Relaxed structures from a DFT study of Mo substituting for Ru at the coincidence interface of RuAl(110) with O-terminated α-quartz SiO2(0001)

They can include metastable forms and reference structures, such as a clean host or a free molecule. Learned potentials proposed many of the starting structures, and made any amorphous part.

A slab (Al66MoO72Ru65Si30, net moment 2.3 μB), relaxed in r2SCAN with the first 38 atoms held:
234
Lattice="0 8.4365 0 -14.9137 0 0 0 0 36.77" pbc="T T F"
Si -7.204 1.386 15.148
Si -12.244 1.448 15.185
Si -4.684 5.603 15.159
Si -9.737 5.685 15.162
Si -14.626 5.866 15.25
Si -2.287 1.564 15.309
O -5.94 1.934 15.997
O -3.353 5.96 16.013
O -13.342 0.714 16.137
O -10.944 1.733 16.104
O -10.786 4.905 16.141
O -5.75 5.009 16.231
O -13.321 6.007 16.181
O -8.534 6.11 16.173
O -8.107 0.61 16.287
O -1.005 1.626 16.315
O -3.445 1.168 16.419
O -0.766 5.387 16.441
Al -2.356 5.418 17.439
Al -5.171 1.172 17.478
Al -14.395 1.254 17.497
Ru -10.044 3.383 17.598
Ru -6.549 3.363 17.613
Al -11.093 0.989 17.743
Al -8.234 5.227 17.739
Al -11.251 5.661 17.727
Ru -9.485 7.542 17.656
Ru -12.856 7.611 17.681
Ru -3.693 7.573 17.708
Al -8.305 1.555 17.815
Ru -0.801 3.388 17.809
Al -14.129 5.356 17.78
Ru -6.838 7.683 17.772
Al -2.236 1.227 17.909
Ru -3.743 3.349 17.896
Al -5.337 5.646 17.859
Ru -0.823 7.485 17.901
Ru -12.723 3.238 17.984
O -13.852 2.837 6.518
O -3.942 2.789 6.522
O -1.364 6.991 6.505
O -8.908 2.72 6.587
O -11.408 6.956 6.598
O -6.419 6.985 6.592
O -14.809 1.983 7.499
O -4.863 2.014 7.597
O -12.312 6.103 7.626
O -2.321 6.218 7.552
O -9.786 1.905 7.67
O -7.322 6.195 7.673
Si -13.895 3.19 8.095
Si -8.886 3.177 8.138
Si -3.904 3.24 8.074
Si -6.387 7.44 8.143
Si -1.371 7.438 8.058
Si -11.426 7.355 8.166
O -2.026 0.367 8.55
O -9.603 4.504 8.648
O -4.53 4.61 8.583
O -12.163 0.23 8.694
O -7.049 0.357 8.652
O -14.597 4.507 8.655
O -2.672 2.877 9.046
O -12.682 2.8 9.084
O -7.622 2.885 9.102
O -10.181 7.029 9.142
O -5.14 7.109 9.113
O -0.159 7.075 9.059
Si -2.126 1.499 9.687
Si -14.58 5.693 9.74
Si -4.609 5.717 9.747
Si -12.167 1.429 9.77
Si -7.104 1.507 9.777
Si -9.633 5.645 9.784
O -10.679 1.661 10.347
O -13.099 5.898 10.35
O -0.686 1.807 10.357
O -8.164 5.871 10.414
O -3.165 5.988 10.426
O -5.652 1.75 10.451
O -3.146 0.979 10.833
O -8.157 1.051 10.918
O -5.644 5.191 10.875
O -13.168 1.052 10.993
O -10.644 5.183 10.966
O -0.665 5.326 10.961
Si -4.583 1.187 11.532
Si -9.641 1.251 11.516
Si -7.101 5.387 11.538
Si -14.645 1.338 11.579
Si -12.117 5.461 11.561
Si -2.139 5.507 11.582
O -5.075 8.214 12.142
O -0.336 0 12.244
O -7.548 3.986 12.21
O -2.607 4.08 12.176
O -10.074 8.298 12.211
O -12.648 4.134 12.305
O -9.654 2.455 12.593
O -12.094 6.666 12.634
O -4.421 2.252 12.742
O -14.62 2.485 12.72
O -7.03 6.533 12.673
O -2.112 6.601 12.782
Si -8.617 3.459 13.312
Si -3.535 3.455 13.337
Si -6.04 7.632 13.307
Si -11.107 7.738 13.321
Si -13.643 3.555 13.438
Si -1.217 7.782 13.425
O -6.903 0.407 13.913
O -11.974 0.523 13.895
O -4.506 4.581 13.928
O -9.376 4.74 13.912
O -14.522 4.74 14.098
O -2.161 0.431 14.164
O -7.919 2.688 14.529
O -5.181 6.995 14.503
O -10.32 7.054 14.541
O -12.827 2.853 14.633
O -2.597 2.951 14.567
O -0.221 7.22 14.566
Ru -12.733 1.353 19.648
Ru -6.72 1.249 19.701
Ru -3.725 5.443 19.715
Ru -9.724 5.492 19.737
Ru -0.83 5.543 19.744
Ru -0.733 1.233 19.796
Ru -9.74 1.26 19.776
Ru -3.822 1.292 19.784
Al -8.245 3.376 19.76
Al -5.326 3.402 19.849
Ru -12.699 5.442 19.759
Ru -6.782 5.498 19.777
Al -11.22 7.583 19.753
Al -5.239 7.585 19.799
Al -14.319 3.423 19.93
Al -11.104 3.403 19.911
Al -2.229 3.352 19.895
Al -14.138 7.594 19.854
Al -8.26 7.599 19.858
Al -2.347 7.638 19.882
Al -8.213 1.249 21.875
Al -14.184 1.267 21.917
Al -11.24 1.277 21.889
Al -5.291 1.278 21.912
Al -2.283 1.257 21.898
Ru -12.711 3.381 21.923
Ru -9.696 3.366 21.94
Ru -6.78 3.383 21.896
Ru -3.776 3.369 21.921
Al -14.217 5.49 21.895
Al -11.205 5.479 21.898
Al -8.256 5.504 21.903
Al -5.248 5.474 21.875
Al -2.291 5.493 21.917
Ru -12.694 7.592 21.893
Ru -9.748 7.602 21.908
Ru -6.735 7.588 21.919
Ru -3.796 7.596 21.923
Ru -0.779 7.593 21.913
Ru -0.798 3.374 21.974
Ru -12.715 1.249 24.025
Ru -9.727 1.279 24.015
Ru -6.756 1.266 24.025
Ru -3.775 1.267 24.013
Ru -0.788 1.259 24.019
Al -14.167 3.373 24.04
Al -11.238 3.374 24.025
Al -8.213 3.378 24.046
Al -5.293 3.372 24.004
Al -2.292 3.375 24.044
Ru -12.72 5.498 24.017
Ru -9.731 5.469 24.029
Ru -6.743 5.485 24.013
Ru -3.784 5.484 24.017
Ru -0.785 5.49 24.019
Al -14.215 7.593 24.022
Al -11.222 7.592 24.021
Al -8.249 7.591 24.012
Al -2.282 7.591 24.015
Al -5.26 7.596 24.053
Al -8.23 1.241 26.089
Al -14.22 1.286 26.106
Al -11.227 1.255 26.054
Al -5.256 1.256 26.13
Al -2.28 1.263 26.106
Ru -3.829 3.376 26.097
Ru -0.753 3.376 26.123
Al -14.215 5.465 26.106
Al -11.237 5.496 26.054
Al -8.221 5.509 26.086
Al -5.26 5.495 26.133
Al -2.281 5.487 26.107
Ru -3.737 7.593 26.143
Ru -12.619 3.374 26.243
Ru -9.689 3.377 26.235
Ru -6.81 3.375 26.214
Ru -12.791 7.595 26.221
Ru -9.793 7.592 26.197
Ru -6.757 7.595 26.155
Ru -0.764 7.593 26.189
Al -2.317 3.374 27.989
Ru -9.762 1.21 28.149
Ru -9.762 5.539 28.146
Ru -12.669 1.292 28.174
Al -14.266 3.375 28.236
Al -5.248 3.375 28.192
Ru -12.67 5.457 28.176
Al -8.173 7.594 28.235
Al -5.23 7.594 28.161
Ru -6.76 1.285 28.265
Ru -3.727 1.265 28.336
Ru -0.807 1.276 28.288
Ru -6.761 5.466 28.266
Ru -3.727 5.484 28.337
Ru -0.807 5.473 28.288
Al -2.247 7.593 28.256
Ru -8.39 3.374 28.442
Ru -14.249 7.593 28.435
Mo -11.373 7.592 28.381
Ru -11.006 3.376 28.465
Al -5.27 1.254 30.141
Al -5.271 5.493 30.141
Al -14.115 1.148 30.167
Al -8.333 1.359 30.175
Al -2.225 1.99 30.238
Al -2.224 4.758 30.237
Al -8.335 5.39 30.174
Al -14.117 5.598 30.167
Ru -9.738 7.592 30.224
Al -11.203 1.352 30.305
Ru -12.782 3.374 30.266
Al -11.203 5.398 30.306

A slab (Al66MoO72Ru65Si30, net moment 3.6 μB), relaxed in r2SCAN with the first 38 atoms held:
234
Lattice="0 8.4365 0 -14.9137 0 0 0 0 36.77" pbc="T T F"
Si -7.204 1.386 15.148
Si -12.244 1.448 15.185
Si -4.684 5.603 15.159
Si -9.737 5.685 15.162
Si -14.626 5.866 15.25
Si -2.287 1.564 15.309
O -5.94 1.934 15.997
O -3.353 5.96 16.013
O -13.342 0.714 16.137
O -10.944 1.733 16.104
O -10.786 4.905 16.141
O -5.75 5.009 16.231
O -13.321 6.007 16.181
O -8.534 6.11 16.173
O -8.107 0.61 16.287
O -1.005 1.626 16.315
O -3.445 1.168 16.419
O -0.766 5.387 16.441
Al -2.356 5.418 17.439
Al -5.171 1.172 17.478
Al -14.395 1.254 17.497
Ru -10.044 3.383 17.598
Ru -6.549 3.363 17.613
Al -11.093 0.989 17.743
Al -8.234 5.227 17.739
Al -11.251 5.661 17.727
Ru -9.485 7.542 17.656
Ru -12.856 7.611 17.681
Ru -3.693 7.573 17.708
Al -8.305 1.555 17.815
Ru -0.801 3.388 17.809
Al -14.129 5.356 17.78
Ru -6.838 7.683 17.772
Al -2.236 1.227 17.909
Ru -3.743 3.349 17.896
Al -5.337 5.646 17.859
Ru -0.823 7.485 17.901
Ru -12.723 3.238 17.984
O -13.85 2.839 6.516
O -3.94 2.79 6.52
O -1.364 6.989 6.505
O -8.907 2.719 6.586
O -11.407 6.955 6.597
O -6.419 6.984 6.591
O -14.807 1.984 7.495
O -4.861 2.013 7.595
O -12.311 6.102 7.625
O -2.32 6.216 7.552
O -9.784 1.904 7.669
O -7.321 6.193 7.673
Si -13.894 3.189 8.093
Si -8.885 3.176 8.137
Si -3.903 3.24 8.072
Si -6.386 7.439 8.143
Si -1.371 7.437 8.057
Si -11.424 7.354 8.165
O -2.025 0.365 8.55
O -9.603 4.502 8.648
O -4.529 4.609 8.582
O -12.161 0.229 8.693
O -7.048 0.356 8.651
O -14.597 4.505 8.655
O -2.67 2.877 9.044
O -12.681 2.799 9.082
O -7.62 2.885 9.1
O -10.179 7.028 9.141
O -5.139 7.108 9.112
O -0.158 7.074 9.058
Si -2.125 1.498 9.686
Si -14.579 5.692 9.739
Si -4.608 5.717 9.746
Si -12.166 1.428 9.768
Si -7.102 1.506 9.776
Si -9.632 5.644 9.783
O -10.678 1.66 10.346
O -13.098 5.896 10.349
O -5.651 1.749 10.45
O -0.685 1.806 10.355
O -8.163 5.869 10.413
O -3.164 5.987 10.425
O -3.145 0.979 10.832
O -8.156 1.052 10.916
O -5.642 5.191 10.874
O -13.168 1.052 10.992
O -10.643 5.183 10.965
O -0.664 5.326 10.96
Si -4.582 1.188 11.531
Si -9.639 1.252 11.516
Si -7.1 5.387 11.537
Si -14.644 1.339 11.578
Si -12.116 5.462 11.561
Si -2.138 5.508 11.582
O -5.073 8.215 12.143
O -0.335 0.001 12.245
O -7.546 3.987 12.212
O -2.606 4.081 12.176
O -10.072 8.3 12.213
O -12.645 4.135 12.306
O -9.653 2.457 12.591
O -12.093 6.668 12.631
O -4.42 2.253 12.74
O -14.618 2.487 12.718
O -7.029 6.535 12.671
O -2.111 6.602 12.781
Si -8.616 3.459 13.312
Si -3.534 3.455 13.337
Si -6.039 7.633 13.307
Si -11.106 7.739 13.32
Si -13.642 3.555 13.438
Si -1.216 7.783 13.425
O -6.902 0.408 13.913
O -11.974 0.524 13.895
O -4.506 4.581 13.928
O -9.375 4.741 13.912
O -14.522 4.74 14.098
O -2.16 0.431 14.164
O -7.92 2.687 14.529
O -5.181 6.995 14.503
O -10.321 7.054 14.541
O -12.827 2.853 14.633
O -2.597 2.951 14.567
O -0.221 7.22 14.565
Ru -12.732 1.354 19.649
Ru -6.721 1.251 19.702
Ru -3.724 5.443 19.713
Ru -9.725 5.492 19.739
Ru -0.831 5.544 19.742
Ru -0.731 1.234 19.795
Ru -9.742 1.26 19.778
Ru -3.822 1.293 19.783
Al -8.246 3.376 19.759
Al -5.327 3.402 19.847
Ru -12.699 5.442 19.76
Ru -6.783 5.498 19.777
Al -11.221 7.583 19.752
Al -5.243 7.586 19.796
Al -14.318 3.424 19.929
Al -11.105 3.403 19.913
Al -2.228 3.352 19.895
Al -14.137 7.594 19.856
Al -8.259 7.6 19.856
Al -2.345 7.639 19.881
Al -8.217 1.249 21.878
Al -14.184 1.265 21.921
Al -11.241 1.279 21.896
Al -5.293 1.279 21.909
Al -2.278 1.258 21.899
Ru -12.712 3.381 21.924
Ru -9.697 3.366 21.941
Ru -6.781 3.384 21.894
Ru -3.778 3.369 21.916
Al -14.216 5.492 21.9
Al -11.207 5.478 21.903
Al -8.26 5.504 21.905
Al -5.248 5.474 21.871
Al -2.287 5.492 21.918
Ru -12.689 7.593 21.894
Ru -9.746 7.603 21.907
Ru -6.74 7.588 21.921
Ru -3.802 7.596 21.913
Ru -0.777 7.593 21.912
Ru -0.794 3.375 21.971
Ru -12.716 1.251 24.037
Ru -9.731 1.278 24.023
Ru -6.757 1.267 24.02
Ru -3.775 1.269 24.006
Ru -0.783 1.26 24.029
Al -14.167 3.374 24.04
Al -11.24 3.375 24.025
Al -8.215 3.379 24.041
Al -5.29 3.372 23.999
Al -2.291 3.376 24.036
Ru -12.721 5.498 24.03
Ru -9.734 5.472 24.036
Ru -6.743 5.486 24.008
Ru -3.784 5.484 24.01
Ru -0.781 5.491 24.029
Al -14.212 7.593 24.009
Al -11.21 7.593 24.017
Al -8.257 7.592 24.025
Al -5.257 7.597 24.047
Al -2.293 7.592 23.985
Al -8.229 1.235 26.087
Al -14.208 1.298 26.121
Al -11.242 1.273 26.087
Al -5.256 1.256 26.12
Al -2.29 1.276 26.105
Ru -3.822 3.376 26.092
Ru -0.757 3.377 26.124
Al -14.204 5.453 26.12
Al -11.251 5.479 26.086
Al -8.219 5.516 26.082
Al -5.26 5.496 26.123
Al -2.29 5.476 26.106
Ru -6.748 7.595 26.146
Ru -3.72 7.593 26.136
Ru -9.676 3.377 26.209
Ru -6.808 3.375 26.199
Ru -12.755 7.595 26.202
Ru -9.822 7.592 26.235
Ru -0.774 7.594 26.182
Ru -12.627 3.375 26.254
Al -2.311 3.375 27.999
Ru -9.746 1.208 28.146
Ru -9.744 5.542 28.141
Al -14.228 3.374 28.198
Al -5.258 3.376 28.173
Mo -14.278 7.594 28.225
Al -8.144 7.594 28.224
Al -5.227 7.594 28.159
Ru -12.718 1.264 28.254
Ru -6.755 1.286 28.258
Ru -3.74 1.273 28.315
Ru -0.814 1.256 28.342
Ru -12.719 5.486 28.255
Ru -6.755 5.466 28.26
Ru -3.74 5.477 28.316
Ru -0.814 5.494 28.342
Al -2.313 7.593 28.296
Ru -8.374 3.374 28.434
Ru -11.357 7.592 28.442
Ru -10.968 3.378 28.454
Al -5.265 1.285 30.141
Al -5.265 5.46 30.141
Al -8.32 1.416 30.179
Al -8.322 5.333 30.177
Al -11.19 1.194 30.286
Al -14.276 1.655 30.265
Al -2.314 1.98 30.256
Ru -12.57 3.375 30.328
Al -2.313 4.767 30.255
Al -14.278 5.092 30.265
Al -11.188 5.554 30.286
Ru -9.595 7.593 30.251

A slab (Al66MoO72Ru65Si30, net moment 5.2 μB), relaxed in r2SCAN with the first 38 atoms held:
234
Lattice="0 8.4365 0 -14.9137 0 0 0 0 36.77" pbc="T T F"
Si -7.204 1.386 15.148
Si -12.244 1.448 15.185
Si -4.684 5.603 15.159
Si -9.737 5.685 15.162
Si -14.626 5.866 15.25
Si -2.287 1.564 15.309
O -5.94 1.934 15.997
O -3.353 5.96 16.013
O -13.342 0.714 16.137
O -10.944 1.733 16.104
O -10.786 4.905 16.141
O -5.75 5.009 16.231
O -13.321 6.007 16.181
O -8.534 6.11 16.173
O -8.107 0.61 16.287
O -1.005 1.626 16.315
O -3.445 1.168 16.419
O -0.766 5.387 16.441
Al -2.356 5.418 17.439
Al -5.171 1.172 17.478
Al -14.395 1.254 17.497
Ru -10.044 3.383 17.598
Ru -6.549 3.363 17.613
Al -11.093 0.989 17.743
Al -8.234 5.227 17.739
Al -11.251 5.661 17.727
Ru -9.485 7.542 17.656
Ru -12.856 7.611 17.681
Ru -3.693 7.573 17.708
Al -8.305 1.555 17.815
Ru -0.801 3.388 17.809
Al -14.129 5.356 17.78
Ru -6.838 7.683 17.772
Al -2.236 1.227 17.909
Ru -3.743 3.349 17.896
Al -5.337 5.646 17.859
Ru -0.823 7.485 17.901
Ru -12.723 3.238 17.984
O -13.85 2.839 6.516
O -3.94 2.79 6.521
O -1.363 6.989 6.505
O -8.907 2.719 6.586
O -11.407 6.955 6.598
O -6.419 6.984 6.592
O -14.807 1.983 7.496
O -4.861 2.013 7.596
O -12.311 6.102 7.625
O -2.321 6.217 7.552
O -9.785 1.904 7.669
O -7.321 6.194 7.673
Si -13.894 3.189 8.094
Si -8.885 3.176 8.137
Si -3.903 3.24 8.073
Si -6.386 7.439 8.143
Si -1.37 7.437 8.057
Si -11.424 7.354 8.166
O -2.023 0.366 8.549
O -9.602 4.503 8.648
O -4.53 4.609 8.582
O -12.162 0.229 8.694
O -7.047 0.357 8.651
O -14.597 4.505 8.655
O -2.67 2.877 9.045
O -12.681 2.799 9.082
O -7.62 2.885 9.101
O -10.179 7.028 9.142
O -5.139 7.108 9.113
O -0.158 7.074 9.058
Si -2.125 1.498 9.686
Si -14.579 5.692 9.74
Si -4.608 5.717 9.746
Si -12.166 1.428 9.769
Si -7.102 1.506 9.776
Si -9.632 5.644 9.784
O -10.678 1.659 10.346
O -13.098 5.897 10.349
O -0.685 1.807 10.356
O -8.163 5.869 10.413
O -3.164 5.987 10.425
O -5.651 1.75 10.451
O -3.145 0.978 10.831
O -8.156 1.051 10.916
O -5.642 5.191 10.875
O -13.168 1.052 10.992
O -10.643 5.182 10.966
O -0.664 5.326 10.961
Si -4.581 1.187 11.531
Si -9.639 1.252 11.516
Si -7.1 5.387 11.538
Si -14.644 1.339 11.579
Si -12.115 5.461 11.561
Si -2.138 5.508 11.582
O -5.073 8.215 12.143
O -0.334 0.001 12.245
O -7.546 3.987 12.212
O -2.606 4.081 12.176
O -10.071 8.3 12.214
O -12.645 4.135 12.306
O -9.653 2.457 12.59
O -12.093 6.668 12.631
O -4.419 2.253 12.74
O -14.619 2.487 12.719
O -7.029 6.535 12.671
O -2.111 6.603 12.781
Si -8.616 3.459 13.312
Si -3.534 3.455 13.337
Si -6.039 7.633 13.307
Si -11.106 7.739 13.321
Si -13.642 3.555 13.438
Si -1.216 7.783 13.425
O -6.902 0.408 13.913
O -11.974 0.524 13.894
O -4.505 4.581 13.928
O -9.375 4.741 13.912
O -14.522 4.74 14.098
O -2.161 0.431 14.164
O -7.92 2.687 14.529
O -5.181 6.995 14.503
O -10.321 7.054 14.542
O -12.827 2.853 14.633
O -2.596 2.951 14.567
O -0.221 7.22 14.566
Ru -6.72 1.247 19.701
Ru -12.731 1.352 19.65
Ru -3.725 5.444 19.713
Ru -9.725 5.492 19.738
Ru -0.83 5.543 19.742
Ru -0.731 1.231 19.795
Ru -9.741 1.258 19.777
Ru -3.824 1.29 19.784
Al -8.245 3.376 19.762
Al -5.329 3.402 19.846
Ru -12.698 5.442 19.761
Ru -6.783 5.499 19.777
Al -11.221 7.583 19.753
Al -5.241 7.584 19.806
Al -14.319 3.422 19.927
Al -11.105 3.402 19.91
Al -2.227 3.351 19.886
Al -14.136 7.593 19.855
Al -8.26 7.599 19.858
Al -2.347 7.638 19.88
Al -14.181 1.265 21.919
Al -11.24 1.276 21.895
Al -8.215 1.251 21.88
Al -5.295 1.273 21.913
Al -2.282 1.255 21.894
Ru -12.713 3.379 21.922
Ru -9.701 3.365 21.94
Ru -6.78 3.381 21.894
Ru -3.77 3.368 21.906
Al -14.214 5.489 21.898
Al -11.205 5.477 21.903
Al -8.257 5.499 21.908
Al -5.251 5.476 21.875
Al -2.29 5.493 21.914
Ru -12.691 7.59 21.897
Ru -9.747 7.601 21.909
Ru -6.746 7.587 21.925
Ru -3.791 7.594 21.923
Ru -0.778 7.592 21.911
Ru -0.798 3.373 21.969
Ru -12.713 1.245 24.037
Ru -9.728 1.275 24.025
Ru -6.761 1.267 24.036
Ru -3.772 1.26 24.008
Ru -0.788 1.261 24.012
Al -14.171 3.372 24.03
Al -11.247 3.373 24.014
Al -8.22 3.377 24.026
Al -5.268 3.371 23.964
Al -2.299 3.374 24.036
Ru -12.718 5.499 24.029
Ru -9.731 5.471 24.038
Ru -6.747 5.482 24.024
Ru -3.782 5.49 24.011
Ru -0.785 5.486 24.013
Al -14.218 7.592 24.022
Al -11.212 7.591 24.028
Al -8.264 7.59 24.036
Al -5.266 7.596 24.046
Al -2.27 7.589 24.019
Al -8.256 1.221 26.106
Al -5.241 1.239 26.125
Al -14.233 1.285 26.1
Al -11.206 1.257 26.087
Al -2.276 1.259 26.101
Ru -3.837 3.374 26.092
Ru -0.761 3.375 26.111
Al -14.229 5.462 26.1
Al -11.216 5.49 26.087
Al -8.246 5.525 26.102
Al -5.246 5.508 26.127
Al -2.277 5.488 26.101
Ru -3.732 7.591 26.136
Ru -12.633 3.372 26.246
Ru -9.702 3.375 26.195
Ru -6.771 3.372 26.172
Ru -12.784 7.593 26.22
Ru -6.759 7.593 26.157
Ru -0.743 7.591 26.201
Ru -9.829 7.589 26.252
Al -2.306 3.373 27.986
Ru -12.704 1.318 28.153
Al -14.328 3.373 28.247
Mo -8.22 3.374 28.204
Al -5.2 3.373 28.215
Ru -12.707 5.429 28.154
Al -8.237 7.593 28.198
Al -5.219 7.593 28.157
Ru -9.731 1.263 28.258
Ru -6.756 1.282 28.296
Ru -3.734 1.264 28.325
Ru -0.815 1.254 28.283
Ru -9.731 5.483 28.256
Ru -6.756 5.466 28.296
Ru -3.736 5.483 28.325
Ru -0.814 5.491 28.284
Al -2.247 7.591 28.257
Ru -11.101 3.376 28.436
Ru -14.111 7.592 28.446
Ru -11.494 7.59 28.463
Al -14.15 1.179 30.169
Al -5.235 1.219 30.163
Al -2.231 1.979 30.23
Al -2.233 4.767 30.229
Al -5.236 5.524 30.163
Al -14.151 5.565 30.17
Al -8.155 0.867 30.282
Al -11.252 1.325 30.295
Ru -12.819 3.372 30.262
Al -11.253 5.423 30.295
Al -8.154 5.881 30.281
Ru -9.863 7.592 30.32
